rev-vdW-DF2 gives the bond-breaking step MoOCl4* → MoCl4* + oxygen adatom on molybdenum (110) with a preadsorbed NH density of 5.3 nm⁻² (surface cell area 1.12 nm²) (remark: this method missed its lab check on clean surfaces' barriers; the layer rearranges into a higher form than its reference, and a lower one may exist; a pose with a barely broken bond is lower; an adsorbed state may be short-lived; it may split as it lands) an energy barrier for the surface reaction from the adsorbed initial state of 0.13 eV.

r2SCAN+rVV10//rev-vdW-DF2 predicts that the reaction Ru(CH2CHCHCH2)(PhEt)* → Ru(CH2CHCHCH)(PhEt)* + H* on Ru(0001) (PhEt: ethylbenzene) (remark: the same calculation in rev-vdW-DF2 missed its lab check) has an energy barrier for the surface reaction from the adsorbed initial state of 0.43 eV and a TS energy vs. gas-phase reactant of -3.48 eV.